| Crystal | Symmetry | Case | Theory | Remark | Result |
|---|---|---|---|---|---|
| SnO | Pmn21 | +2.4% biaxial strain in the (010) plane | rVV10 | - | strain energy Es 4.435 meV atom⁻¹; mean in-plane stress σ∥ (positive = tensile) 1.411 GPa |
| CsFe12Zn | Fm-3c, #226 | - | GGA-PBE | - | lattice constant a 11.77 Å |
| L12 Fe3Ge | - | - | BLYP | without LO-TO splitting | highest Γ-point phonon frequency 279 cm-1 |
| hcp Mg | P63/mmc, #194 | under biaxial strain of -3.6% in the (11-20) plane, other dimensions fixed | GGA-PBEsol | doubtful | density of states N(E) averaged over approximately EF ± 0.2 eV 0.361 states/eV per atom |